DFT results

Compound, Space group, Case, Theory, Remark, Result
NbSe, Pm-3m, -, GGA-PBEsol, -, volume 20.7 Å³/atom
HfSiC2, "P3m1, No. 156", -, LDA, doubtful, static dielectric constant 18.1
WRu2Pt, Fm-3m, -, PET-MAD-S 1.6 (machine-learned potential), -, formation energy 0.17 eV/atom
Hf2ZrC2N, P-3m1, on the lattice of Hf2TaC2N, r²SCAN, -, "density of states within about 0.2 eV of the Fermi level 0.150 states/eV per atom; Drude plasma energy (mean over directions) 5.538 eV; Drude plasma energy (in the basal plane) 6.047 eV; Drude plasma energy (along c) 4.345 eV; resistivity times mean free path, ρλ (mean over directions) 15.47 10⁻¹⁶ Ω m²; resistivity times mean free path, ρλ (in the basal plane) 13.02 10⁻¹⁶ Ω m²"